Simulation summary

We ran GGA-PBE on a free-standing 2D crystal of GeSb2Te4 (bilayer, 180° twist, Te above subsurface Te) (remark: doubtful) and found that its electron work function is 3.8 eV.
We ran PBE+SOC on a sheet of MoSe2 (two layers, parallel, Se over a hollow) (remark: doubtful) and found that its EA is 3.8 eV.